PBEsol gives neutral sulfur on the tin site in Pb$_{2}$SnS$_{2}$Te in P3m1, #156 (24-atom cell, from the pure elements) (remark: doubtful: it includes the strain energy of another functional's geometry) a formation energy of 1.70 eV.

PBEsol predicts that the L10 CoPt (110) surface (5.6 Å film) has a surface energy of 2.63 J/m2.

PBEsol gives the (110) surface plane of YScInN$_{3}$ (yttrium scandium indium nitride) in I4mm, #107 (4.7 Å film) a surface energy of 0.99 J/m2.

PBE gives a (110) film of CdSe (about 13 Å thick, with S for the outermost Se) an electron affinity of 4.67 eV.

PBE predicts that a sheet of GeS has an electron affinity of 3.34 eV.

vdW-DF predicts that the ferroelectric LiTaO$_{3}$ (11$\bar{2}$0) surface (10.4 Å film) has an ionization potential of 6.74 eV.

PBE+D3(BJ) gives a sheet of rhombohedral Bi2Se3 in R-3m (1 layer) a cleavage energy of 0.40 J/m2.

PBE gives Cr substituting for Co in CoNiF4 in Cmmm (1 in 4) (remark: doubtful) a density of states within about 0.4 eV of the Fermi level of 0.494 states/eV per atom, a spin polarisation near the Fermi level of -17.18 % and a largest spin moment on one atom of 2.567 μB.

LDA gives Cu substituting for Cd in CdCr2S4 in I41/amd (1 in 4) (remark: doubtful: the moment doesn't fit the electron count, so bands are partly filled on this k-mesh) a net spin moment of the cell of 22.89 μB and a largest spin moment on one atom of 2.600 μB.

rev-vdW-DF2 gives MoSeTe in P$\bar{3}$m1, #164 a volume of 22.9 Å³/atom.

PBE+D3(BJ) predicts that a nanosheet of ordered In$_{0.5}$Ga$_{0.5}$Se$_{0.75}$Te$_{0.25}$ in Pm, #6 (2 layers) (remark: doubtful) has an ionization potential of 5.20 eV.

HSE06 gives a nanosheet of PbSb$_{2}$Te$_{4}$ in R$\bar{3}$m, #166 (2 layers) a calculated smallest direct gap of 0.755 eV.

PBE predicts that the (11-20) surface of In2PAs in P3m1 (6.3 Å film) (remark: doubtful: it includes the strain energy of another functional's geometry) has a surface energy of 0.48 J/m2.

RPBE predicts that Zr$_{3}$Ga$_{2}$ intermetallic in P4/mbm, #127 (remark: doubtful: it includes the strain energy of another functional's geometry) has a formation energy of -0.50 eV/atom.

r2SCAN gives germanium incorporated on the antimony sublattice (site 2 of 2) in ordered In$_{0.25}$Al$_{0.5}$Ga$_{0.25}$As$_{0.75}$Sb$_{0.25}$ in P1, #1 (16.7% Ge) a lattice constant a of 7.226 Å, a lattice constant b of 8.245 Å, a lattice constant c of 8.330 Å, a mean distance from the doped site to its 4 nearest neighbours of 2.471 Å and a change in volume per atom of -0.916 %.

r2SCAN gives a thin (111)-oriented layer of Ag (about 10 Å thick, with Sn for the outermost Ag) (remark: doubtful) a density of states within about 0.2 eV of the Fermi level of 0.476 states/eV per atom.